Simulation summary

- AlRu₂Si [P4/mmm]: PBEsol+DMFT largest local d moment surviving at long times in the paramagnet 0.061 μ_B, max. instantaneous d moment 1.379 μ_B
- BaGeLi₂O₄ [I-42m]: rVV10 (remark: doubtful: it includes the strain energy of another functional's geometry) formation enthalpy -2.33 eV atom⁻¹
- Al₄Co₃ [R-3m]: GGA-PBEsol formation enthalpy -0.50 eV atom⁻¹
- Rb2KAg3Sb2 [R-3m], Sr substituting for K, 1 in 4: HSE06 theoretical maximum gap around the Fermi energy 1.379 eV, theoretical HOMO-LUMO energy gap ΔEHL 0.000 eV
- Ag₅Al (10-10) [P-3m1], film thickness 10.0 Å: HSE06 (remark: doubtful: it includes the strain energy of another functional's geometry) γ_surf 0.84 J/m2
- Zn4SiGe3O12 [Cm]: GGA-PBEsol (remark: doubtful: the cell and its end members may not have kept one structure) mixing energy relative to ZnSiO₃ and ZnGeO₃ in the Ibam structure 2.897 meV per atom
- CsHK₂O₈Se₂ [Cm]: GGA-PBEsol highest zone-center phonon frequency of the computed cell 1639 cm^-1
- monoclinic indium germanate, copper-for-germanium substitution, substituted fraction x = 1/6: MS-B86bl (remark: doubtful) theoretical maximum gap around the Fermi energy 1.031 eV; vs measured: undoped In2Ge2O7 (C2/m): band gap 4.43 eV
- HgNa₄P₂ (11-20) [R-3m], film thickness 12.4 Å: GGA-PBEsol ⟨dNN⟩ 2.641 angstrom, slab thickness between the outermost nuclei 9.991 angstrom, min. internuclear distance 2.382 angstrom
- Ag₃Ga₂Sr [P6/mmm], tin-for-gallium substitution, substituted fraction x = 1/12: r²SCAN substitution energy E_sub 0.22 eV
- CoGeW (10-10) [P-62m], film thickness 15.6 Å: HSE06 magnetic moment 0.57 μB per atom
- AgIn₂Sr (11-20) [R-3m], film thickness 4.7 Å: r²SCAN ⟨dNN⟩ 2.983 angstrom, slab thickness between the outermost nuclei 2.579 angstrom, min. internuclear distance 2.813 angstrom
- AuPdSc₂ (110) [P4/mmm], film thickness 4.7 Å: GGA-PBEsol electronic DOS in a window of about ±0.2 eV centered on the Fermi energy 0.874 states/eV per atom
- AlGa₇N₆P₂ [Cm], carbon-for-phosphorus substitution (next to 1 Al and 3 Ga), substituted fraction x = 1/4: HSE06 theoretical maximum gap around the Fermi energy 0.541 eV, theoretical HOMO-LUMO energy gap ΔEHL 0.000 eV
- Mg4CuSe5 [Immm]: r²SCAN volume per atom 19.7 Å³ per atom
- Cu₃GaSc₂ [R-3m], lithium-for-gallium substitution, substituted fraction x = 1/4: r²SCAN electronic DOS in a window of about ±0.4 eV centered on the Fermi energy 0.690 states/eV per atom
- CoY₂Zn [Fm-3m]: GGA-PBEsol electronic DOS in a window of about ±0.4 eV centered on the Fermi energy 0.729 states/eV per atom
- Hf₂Sb₃Zr₃ [P6₃/mcm], niobium-for-hafnium substitution, substituted fraction x = 1/8: r²SCAN lattice parameter a 8.437 angstrom, c-axis length 5.727 angstrom, mean dopant-site bond length (CN = 8) 2.929 angstrom, relative change in mean atomic volume -0.591 %
- As₅In₈N₃ [Pmm2], neutral indium-on-arsenic antisite defect (site 2 of 3), 32-site supercell: vdW-DF-cx theoretical HOMO-LUMO energy gap ΔEHL 0.000 eV
- AlCu₂Ni (100) [I-4m2], film thickness 3.6 Å: MS-PBEl (remark: doubtful: it includes the strain energy of another functional's geometry) γ_surf 1.86 J/m2
- Sc2IrNiPt2 [C2/m]: GGA-PBEsol polycrystalline transverse sound velocity 2.637 km/s, θD^el 349.5 K
- Cl₆Cs₂Th [P-3m1], neutral cesium vacancy defect, 27-site supercell: r²SCAN avg. 1NN radial relaxation around the defect (+ outward, − inward) 0.088 angstrom, displacement d_max of the most displaced host atom 0.138 angstrom
- SSnTe [R3m]: HSE06 electronic DOS in a window of about ±0.4 eV centered on the Fermi energy 0.152 states/eV per atom
- BrCl₅Cs₂Ni [I4mm], tellurium-for-bromine substitution, substituted fraction x = 1/4: r²SCAN lattice parameter a 7.504 angstrom, c-axis length 9.985 angstrom, average nearest-neighbor distance at the doped site 2.329 angstrom, relative change in mean atomic volume 3.399 %
- La3Pt3P2 [Cmcm], (001) surface, 7.7 Å film: HSE06 theoretical Eg 0.00 eV
- As₃Ga₅NP (010) [Cm], film thickness 7.6 Å: SG4 electron affinity 3.72 eV
- AgBaSbSe₃ (010) [P2₁/m], film thickness 4.2 Å: HISS+SOC ionisation energy 5.17 eV
- Hf₂In₂Ir₂PdTiZn [Amm2]: r²SCAN electronic DOS in a window of about ±0.4 eV centered on the Fermi energy 0.462 states/eV per atom, mixing energy relative to Ti₃Ir₂PdZnIn₂ and Hf₃Ir₂PdZnIn₂ in the Amm2 structure 7.688 meV per atom
- Al₃RhSc₃Sn₂ (10-10) [P-62m], film thickness 6.0 Å: r²SCAN electronic DOS in a window of about ±0.2 eV centered on the Fermi energy 0.588 states/eV per atom
- Ag₄MgY₃ [P4/mmm]: rev-vdW-DF2 electronic DOS in a window of about ±0.4 eV centered on the Fermi energy 0.763 states/eV per atom
- Ga₂SSe, bismuth-for-selenium substitution in a sheet, substituted fraction x = 1/8: r²SCAN (remark: doubtful) electron affinity 5.53 eV
- B2 PdCu [Pm-3m], Pb substituting for Pd, 1 in 16: HSE06 (remark: doubtful) electronic DOS in a window of about ±0.4 eV centered on the Fermi energy 0.212 states/eV per atom